{"compound": "polar orthorhombic (Pca21) HfO2 with Sc on 6.25% of the cation sites and compensating vacancies on 1.56% of the O sites", "system": "one Hf30Sc2O63 quasi-random supercell as a single-domain (111) film, equibiaxial strain of -3%, Voigt axes set with 1 on the long axis and 3 on the polarization vector counted from the fluorite structure", "method": "r2SCAN+rVV10", "remark": "not checked against measurements", "33 component of the piezoelectric stress tensor e [C m⁻²]": -1.83, "31 component of the piezoelectric stress tensor e [C m⁻²]": -0.81, "32 component of the piezoelectric stress tensor e [C m⁻²]": -1.53, "15 component of the piezoelectric stress tensor e [C m⁻²]": -0.06, "24 component of the piezoelectric stress tensor e [C m⁻²]": 0.71}
{"compound": "polar orthorhombic (Pca21) HfO2 with Y on 12.5% of the cation sites and compensating vacancies on 3.12% of the O sites", "system": "one Hf28Y4O62 quasi-random supercell as a single-domain (111) film, equibiaxial strain of 0%, Voigt axes set with 1 on the long axis and 3 on the polarization vector counted from the fluorite structure", "method": "LDA", "remark": "not checked against measurements", "33 component of the piezoelectric stress tensor e [C m⁻²]": -0.70, "31 component of the piezoelectric stress tensor e [C m⁻²]": 0.28, "32 component of the piezoelectric stress tensor e [C m⁻²]": -0.91, "15 component of the piezoelectric stress tensor e [C m⁻²]": 0.34, "24 component of the piezoelectric stress tensor e [C m⁻²]": 0.81}
{"compound": "wurtzite AlN with In on 25% of the cation sites, with the dopants filling whole columns along c", "system": "stress-free, Al36In12N48 cell, single domain", "method": "r2SCAN", "remark": "not checked against measurements", "33 component of the piezoelectric stress tensor e [C m⁻²]": 1.34, "31 component of the piezoelectric stress tensor e [C m⁻²]": -0.57, "15 component of the piezoelectric stress tensor e [C m⁻²]": -0.35, "thin-film piezoelectric stress constant e31,f (clamped) [C m⁻²]": -0.97}
{"compound": "polar orthorhombic (Pca21) ZrO2 with B on 12.5% of the cation sites and compensating vacancies on 3.12% of the O sites", "system": "cell and ions relaxed to zero stress, single Zr28B4O62 SQS cell, single-domain state, 1 along the long axis, 3 along P measured from the fluorite phase", "method": "r2SCAN+rVV10", "remark": "not checked against measurements; the polar phase is strongly distorted", "33 component of the piezoelectric stress tensor e [C m⁻²]": -0.78, "31 component of the piezoelectric stress tensor e [C m⁻²]": -0.89, "32 component of the piezoelectric stress tensor e [C m⁻²]": -0.63, "15 component of the piezoelectric stress tensor e [C m⁻²]": -0.17, "24 component of the piezoelectric stress tensor e [C m⁻²]": 0.42}
{"compound": "La-substituted polar orthorhombic Hf0.5Zr0.5O2 with La on 6.25% of cation sites, having compensating vacancies on 1.56% and uncompensated vacancies on 3.12% of its O sites", "system": "cell and ions relaxed to zero stress, single Hf15Zr15La2O61 SQS cell, single-domain state, 1 along the long axis, 3 along P measured from the fluorite phase", "method": "r2SCAN", "remark": "not checked against measurements", "33 component of the piezoelectric stress tensor e [C m⁻²]": -1.52, "31 component of the piezoelectric stress tensor e [C m⁻²]": -1.61, "32 component of the piezoelectric stress tensor e [C m⁻²]": -1.63, "15 component of the piezoelectric stress tensor e [C m⁻²]": -0.33, "24 component of the piezoelectric stress tensor e [C m⁻²]": 0.53}
{"compound": "ZrO2 in the polar orthorhombic Pca2_1 structure with Ce replacing 6.25% of the cations, the dopants filling adjacent (001) cation planes of the polar phase in turn", "system": "σ = 0, Zr30Ce2O64 simulation cell, monodomain, direction 1 = longest axis, direction 3 = +P defined from the fluorite structure", "method": "PBEsol", "remark": "not checked against measurements", "33 component of the piezoelectric stress tensor e [C m⁻²]": -1.72, "31 component of the piezoelectric stress tensor e [C m⁻²]": -1.52, "32 component of the piezoelectric stress tensor e [C m⁻²]": -1.88, "15 component of the piezoelectric stress tensor e [C m⁻²]": -0.21, "24 component of the piezoelectric stress tensor e [C m⁻²]": 0.78}
{"compound": "polar orthorhombic (Pca21) ZrO2 with Ga on 12.5% of the cation sites and F on 6.25% of the anion sites", "system": "cell and ions relaxed to zero stress, single Zr28Ga4O60F4 SQS cell, single-domain state, 1 along the long axis, 3 along P measured from the fluorite phase", "method": "PBEsol", "remark": "not checked against measurements; functionals disagree widely", "33 component of the piezoelectric stress tensor e [C m⁻²]": -1.41}
{"compound": "La,Ta-codoped polar orthorhombic Hf0.5Zr0.5O2 (Pca2₁) with 6.25% La and 6.25% Ta on the cation sites", "system": "one Hf14Zr14La2Ta2O64 quasi-random supercell as a single-domain (001) film, equibiaxial strain of 0%, Voigt axes set with 1 on the long axis and 3 on the polarization vector counted from the fluorite structure", "method": "LDA", "remark": "not checked against measurements", "33 component of the piezoelectric stress tensor e [C m⁻²]": -1.75, "31 component of the piezoelectric stress tensor e [C m⁻²]": -1.37, "32 component of the piezoelectric stress tensor e [C m⁻²]": -1.44, "15 component of the piezoelectric stress tensor e [C m⁻²]": -0.16, "24 component of the piezoelectric stress tensor e [C m⁻²]": 0.80}